Calculated properties

| Formula | System | Method | Remark | Result |
|---|---|---|---|---|
| a-SiO2 with OH coverage of 4.1 nm⁻² | C atom (in C2H4; bonded to 2 H and C, and to Si of the surface) of reacted C2H4 (inserted into a surface Si-O bond), surface coverage 0.69 nm⁻² | r²SCAN on r²SCAN+rVV10 geometries | one small patch, and a learned potential made the glass; the surface is metastable, as it has a lower form; other products may be lower | Bader charge of C (ground state) -0.76 e; Bader charge of C (with the core hole, counting its charge) -1.40 e; adsorbate's gain of Bader electrons with the core hole (which overstates the charge transfer) 0.30 |
| clean Ru(0001) surface | C atom (in C2H6NSi; bonded to 3 H and N; one of 2 alike) of reacted SiH3(NMe2) (split into C2H6NSi (on Ru) and 3 × H (on Ru)), surface coverage 0.99 nm⁻² | r²SCAN on r²SCAN+rVV10 geometries | other products may be lower; the hole is probably overscreened in this small cell; a charge-transfer final state, so the main line may lie higher | Bader charge of C (with the core hole, counting its charge) -0.73 e; adsorbate's gain of Bader electrons with the core hole (which overstates the charge transfer) 0.56 |